compound; space group; system; functional; result
AgPd2Sn; P4mm, no. 99; -; SCAN; D(E) averaged from about 0.2 eV below to about 0.2 eV above E_F 0.460 states/eV per atom
Pd5CdAs; P4/mmm; -; GGA-PBEsol; D(E) averaged from about 0.2 eV below to about 0.2 eV above E_F 0.351 states/eV per atom
Y2Ir2Cd; Immm; -; GGA-PBEsol; "D(E) averaged from about 0.2 eV below to about 0.2 eV above E_F 0.632 states/eV per atom; G_Hill 30.53 GPa; E_VRH 84.41 GPa; orientationally averaged unscreened plasma frequency 3.387 eV; direction-averaged ρλ 16.42 10⁻¹⁶ Ω m²; Poisson's ratio (Voigt–Reuss–Hill average) 0.382"
Sn2AsS; R-3m; -3.6% uniaxial strain along [11-20]; GGA-PBEsol; "D(E) averaged from about 0.2 eV below to about 0.2 eV above E_F 0.489 states/eV per atom; mean Fermi velocity ⟨v_F⟩ 6.983 10⁵ m/s; applied uniaxial stress (σ > 0 for tension) -1.990 GPa"
LiNiAl2; Fm-3m; on the lattice of LiPtAl2; MS0; "D(E) averaged from about 0.2 eV below to about 0.2 eV above E_F 0.259 states/eV per atom; mean Fermi velocity ⟨v_F⟩ 9.384 10⁵ m/s; max. atomic spin moment m_s 0.000 μB"
Sn5Ge4Si; Imm2; at 2 GPa; BLYP; D(E) averaged from about 0.2 eV below to about 0.2 eV above E_F 0.113 states/eV per atom
In3SbTe2; Immm; -; r²SCAN+D3(BJ)+SOC; D(E) averaged from about 0.2 eV below to about 0.2 eV above E_F 0.286 states/eV per atom
Nb6Cu3Ag; Amm2, no. 38; -; r²SCAN; D(E) averaged from about 0.2 eV below to about 0.2 eV above E_F 0.581 states/eV per atom